DFT results

At the HSEsol level, a neutral Te vacancy in a sheet of Sb2SeTe2 (35-atom supercell) shows an EA of 4.23 eV.
According to DFT-PBEsol, the (11-20) surface of CuPt-ordered InGaP2 (space group R3m) (10.0 Å film) has an EA of 4.30 eV.
According to BLYP, the (11-20) surface of rhombohedral Al4C3 (space group R-3m) (8.3 Å film) has an EA of 3.28 eV.
According to revTPSS, a 2D slab of In6Te2SSe3 (remark: doubtful) has an EA of 4.22 eV.
At the DFT (r2SCAN) level, the (010) surface of indium monobromide (space group Cmcm, No. 63) (12.1 Å thick film) shows an EA of 3.06 eV.
According to HSE06@PBE, the (001) surface of θ-aluminium oxide (21.9 Å thick film) has an EA of 3.22 eV. As measured, Al2O3 (phase not stated) has an electron affinity of 1 eV.
At the DFT-PBEsol level, the (010) surface of Li4SiGeO6 (space group Cm) (4.7 Å film) shows an EA of 1.87 eV.
At the DFT-PBEsol level, the (10-10) surface of 2H-SiGe (10.2-Å-thick slab passivated with hydrogen) shows an EA of 3.64 eV.
At the DFT-PBEsol level, the (11-20) surface of hexagonal CsMgCl3 (space group P63/mmc) (7.4 Å film) shows an EA of 1.30 eV.
At the optB88-vdW level, a 2D slab of 1T-platinum(IV) selenide (3 layers thick) shows an EA of 4.90 eV.
According to vdW-DF-cx, a 2D slab of GeTiO3 (space group R-3, No. 148) (2 layers thick) has an EA of 4.02 eV.
At the DFT-PBEsol level, the (010) surface of Ga2AlN3 (space group Imm2) (14.2 Å film) shows an EA of 3.82 eV.
According to HSE06@PBE, the (110) surface of hafnium zirconate (space group I4_1/a, No. 88) (5.3 Å thick film) has an EA of 1.51 eV.
At the DFT (r2SCAN) level, the (0001) surface of SiSn (space group P-6m2, No. 187) (20.9-Å-thick slab passivated with hydrogen) shows an EA of 3.98 eV.
According to DFT-PBEsol, a 2D slab of Ga3TeSe2 has an EA of 4.12 eV.
According to PBE+D3, a (110) thin film of indium monoantimonide (approximately 9 Å thick) has an EA of 3.86 eV.